DFT results

## InP, Ir$_{\mathrm{In}}$
r2SCAN+rVV10 with HSE06 band edges results
highest stable defect charge state: 2 e
lowest thermodynamically stable charge state: -1 e

## ZnGaInO$_{4}$ (No. 10), H$_{\mathrm{i}}$-W$_{\mathrm{In}}$ complex, ordered-cation cell, In site, coordination number 6 (O), d$_{avg}$ = 2.19 Å, M = 1 μB (q = +3), M = 2 μB (q = +2)
HSE06 results
remark: the pair isn't bound at some charges
generalised configuration coordinate offset ΔQ between the +3 and +2 charge states: 1.92 amu^½ Å
largest single-atom relaxation between charge states +3 and +2: 0.09 Å

## fluorinated α-Al2O3(0001), with 15.3 F per nm², ligand transfer F* + BBr3 → Br* + BFBr2, which hands Br to a top Al atom (originally bonded to 3 O and 3 F), 1.37 nm² cell
RPBE//r2SCAN+rVV10 results
remark: not checked against measurements; a surface atom is also pulled from its site
energy of the adsorbed products relative to the separated reactants, before desorption: 1.66 eV

## Si$_{30}$C$_{10}$O$_{55}$H$_{30}$ model of organosilicate glass (SiCOH) with a methyl-to-silicon ratio of 1:3, reaction Si-O + H2 → Si-H + H-O of one molecule with one Si-O bond, initial state with the molecule next to one representative site: d(Si–O) = 1.61 Å, ∠Si–O–Si = 132°, attacked Si neighbors 4 O, leaving O neighbors 2 Si
r2SCAN+rVV10 results
remark: the glass is a bond-switching model
QTAIM charge of the attacked Si center: 3.27 e
partial charge (Bader) on the leaving O: -1.63 e
net Bader charge on the reacting molecule's attacking H: 0.00 e
q$_{Bader}$(transferred H): 0.00 e

## a single Ru adatom on Cu(111) with Ni in a quarter of its top layer
transition-state theory on RPBE with r2SCAN+rVV10's prefactor results
remark: not checked against measurements; the added element's arrangement is assumed
hop frequency per pathway in the easiest direction at 25 °C: 1400 s⁻¹
hop frequency per pathway in the easiest direction at 100 °C: 98000 s⁻¹
hop frequency per pathway in the easiest direction at 250 °C: 1.2e+07 s⁻¹
hop frequency per pathway in the easiest direction at 400 °C: 1.8e+08 s⁻¹

## methylated amorphous SiO2 (a model of SiOCH), with 2.8 Si-CH3 and 1.4 OH per nm², reaction O-H* + Ru(EtCp)(dmpd) → O-Ru(EtCp)* + Hdmpd (Ru(EtCp)(dmpd) = (2,4-dimethylpentadienyl)(ethylcyclopentadienyl)ruthenium) at a full inhibitor layer of acetic acid (bound by AcOH + OH* → C2H3O2* + H2O; 0.7 per nm²), 1.45 nm² cell, gas at 10 Pa
transition-state theory on optB88-vdW//r2SCAN+rVV10 results
remark: not checked against measurements; one patch of a glass that a learned potential made; the slab may have a lower form; the top may be a constrained point on the way into the layer; with estimated vibrations
E$_{a}$(from adsorbed state, 250 °C) in the Arrhenius rate law: 1.37 eV
log10 of the rate constant from the adsorbed state in s⁻¹ at 250 °C: -0.1
log10 of the rate constant of the reverse reaction in s⁻¹ at 250 °C: 7.7
decadic logarithm of the reaction probability per incident molecule at 250 °C: -12.8

## gaseous ZrCp⁻, triplet, anion of: (cyclopentadienyl)zirconium
r2SCAN-D4//ωB97X-D3(BJ) results
quintet-state electronic energy with respect to the triplet state: 0.12 eV

## Cl in place of one Rh atom 3.3 Å below the Si-terminated MnP-type RhSi(011) surface, axes b < a < c, Cl relaxes off the site
r2SCAN+rVV10 on rescaled rev-vdW-DF2 geometries results
remark: the same calculation in rev-vdW-DF2 missed its lab check on pure metals; a whole plane shifted sideways, so it may depend on the slab's size
substitution energy ΔE$_{sub}$ (Cl source: HCl gas minus 0.5 H$_{2}$, Rh sink: solid Rh): 4.83 eV